According to DFT-PBEsol, MgZnSSe (No. 10) (at 6 GPa) has a volume of 16.8 Å³/atom.